First-principles data

1. trigonal GaGeO₃ (No. 162): DFT (PBEsol) mean atomic volume 12.7 Å^3/atom
2. stannite Ag₂ZnSnTe₄: SCAN0 calculated E_g^dir 1.159 eV